La5SiTe4 (I4/m) | r²SCAN+SOC | near-Fermi-level density of states (DOS, window half-width ≈ 0.2 eV) 0.556 states/eV per atom
La2Rh2Ga (Cmce) | PET-OMat-S (machine-learned potential) (remark: without LO-TO splitting) | top zone-centre optical mode 229 cm⁻¹
Pt2Cu4Al9 (R3), substitutional Pb on the Pt site (site 2 of 2), 1 in 4 | TM (remark: doubtful: it includes the strain energy of another functional's geometry) | substitutional energy 5.48 eV
CaHgI2 (R-3m), (11-20) surface, 15.4 Å film | WC | γ_surf 0.27 J/m^2
NbFeIrAl (F-43m), neutral Ir vacancy, 32-atom cell | PBEsol | near-Fermi-level density of states (DOS, window half-width ≈ 0.4 eV) 0.546 states/eV per atom | spin polarisation near the Fermi level 56.63 % | total spin magnetic moment of the cell 4.695 Bohr magnetons | highest spin moment of any atom 1.364 Bohr magnetons
galena (PbS) (Fm-3m), Nb substituting for Pb, 1 in 16 | optB88-vdW (remark: doubtful: it includes the strain energy of another functional's geometry) | substitutional energy 1.65 eV
Ba4Sr4CuAg3Sb4 (P-43m) | HSE06 | median optical transition energy E_med 1.135 eV
CaAg2GaS4 (I-42m) | MACE-MPA-0 (machine-learned potential) | bulk modulus K 53 GPa
MnFeB2 (I41md) | PBEsol+DMFT | maximum dynamically screened moment of a d shell in the paramagnetic state 1.165 Bohr magnetons | maximum instantaneous local moment of a d shell 2.178 Bohr magnetons | m*/m_band 2.682
Th3P4-type La3Se4 | r²SCAN+SOC | near-Fermi-level density of states (DOS, window half-width ≈ 0.4 eV) 0.717 states/eV per atom
K2CuIrH6 (P-3m1) | HSE06 | theoretical band gap 3.24 eV
Ga2Al2NP3(11-20) (R3m), 9.2 Å film | r²SCAN+D3(BJ) | γ_surf 0.70 J/m^2
Ti5Mo3 (Pmm2) | HSE06 | near-Fermi-level density of states (DOS, window half-width ≈ 0.4 eV) 1.000 states/eV per atom
SrV3O8(110) (C2/m), 14.0 Å film | HSE06 (remark: doubtful: it includes the strain energy of another functional's geometry) | γ_surf 0.96 J/m^2
AgF2H(11-20) (R-3m), 9.2 Å film | PBEsol | ionization energy 5.81 eV
AuZn4Ga (P4/mmm), (110) surface, 4.8 Å film | mTASK (remark: doubtful) | near-Fermi-level density of states (DOS, window half-width ≈ 0.2 eV) 0.343 states/eV per atom
SrMgNiGa (R3m) | SevenNet-l3i5 (machine-learned potential) | elastic tensor component C44 15.66 GPa | ν_VRH 0.309 | longitudinal wave speed c_L in a polycrystal 4.121 km/s | transverse elastic wave velocity in the polycrystal 2.166 km/s | Debye temperature from elastic wave velocities 253.6 K
FeBiO4 (I41md), neutral Bi-on-Fe antisite, 36-atom cell | PBEsol | near-Fermi-level density of states (DOS, window half-width ≈ 0.4 eV) 0.265 states/eV per atom | spin polarisation near the Fermi level -24.48 % | total spin magnetic moment of the cell 14.11 Bohr magnetons | highest spin moment of any atom 2.576 Bohr magnetons
Hf3Ti2Ge3 (P63/mcm), Sn substituting for Ge, 1 in 12 | r2SCAN | near-Fermi-level density of states (DOS, window half-width ≈ 0.4 eV) 0.526 states/eV per atom
CsPSSe2 (Immm) | r²SCAN+SOC (remark: doubtful: it includes the strain energy of another functional's geometry) | heat of formation -0.74 eV/atom
MnV2ZrO6 (R3) | HSE06 (remark: doubtful) | theoretical maximum gap around the Fermi energy 2.158 eV
CaIrB(100) (C2/m), 10.5 Å film | r2SCAN | theoretical band gap 0.00 eV
ZrTa2Al4 (I4/mmm), (101) surface, 4.2 Å film | LDA (remark: doubtful: it includes the strain energy of another functional's geometry) | γ_surf 2.08 J/m^2
γ-TiAl (P4/mmm), substitutional Gd on the Ti site, 1 in 16 | HSE06 | substitutional energy 0.10 eV
ScZnIn2 (Cmcm) | PBEsol | near-Fermi-level density of states (DOS, window half-width ≈ 0.4 eV) 0.437 states/eV per atom
ZrCd3 (Pm-3m) | SevenNet-0 (machine-learned potential) | heat of formation -0.11 eV/atom
Pb4S2SeTe (R-3m), neutral S-on-Se antisite, 32-atom cell, from the pure elements | r2SCAN | formation energy E_f 0.03 eV
La3NiSi3(010) (Imm2), 4.3 Å film | EV93 | near-Fermi-level density of states (DOS, window half-width ≈ 0.2 eV) 1.078 states/eV per atom
Ca3V2O8 (C2/m), W substituting for V, 1 in 8 | r²SCAN+D3(BJ)-ATM | total spin magnetic moment of the cell 1 Bohr magnetons | highest spin moment of any atom 0.718 Bohr magnetons
Zr8In4Al3Ga (I4/mmm) | PET-MAD-S 1.6 (machine-learned potential) | bulk modulus K 93 GPa
SnGe3P4 (C2/m) | r²SCAN+D3(BJ) | V/N 22.8 Å³/atom
ScZrSnC(11-20) (P63mc), 6.7 Å film | r2SCAN | mean nearest-neighbour distance 2.366 angstrom | film thickness measured between the outermost atomic centers 4.932 angstrom | closest atom–atom distance 2.125 angstrom